First-principles data

α-cristobalite SiO2(101) with 4.9 single silanols per nm², band of the bend of OH bonded to Si (mixed with the Si-O stretch of OH bonded to Si; motion of the slab's own bonds; the lower in wavenumber of 2 such; one mode per cell) at the reacting site after the step O-SiMe3* + [AlMe2(OiPr)]2 → O-Al2Me3(OiPr)2* + SiMe4 (earlier: SiMe3(NMe2) binds at O-H and loses NMe2 as HNMe2), 1.6 nm² cell by rev-vdW-DF2 (remark: such values missed their lab check in r2SCAN+rVV10; the product may have lower forms) => harmonic frequency 865 cm⁻¹